Formula	Symmetry	System	Method	Result
RhPdZn2	P4/mmm	-	r²SCAN	density 10.43 g/cm^3; average nearest-neighbour interatomic distance 2.601 Å; a 4.220 Å; length of lattice vector c 3.041 Å; average of the 8 shortest interatomic distances from the Rh site 2.601 Å
Fe2AlSi	P4/mmm	(100)-plane biaxial strain: -3.6%, cell clamped out of plane	MACE-MPA-0 (machine-learned potential)	lowest optical-branch frequency at the BZ center (negative for an imaginary mode) 243.0 cm-1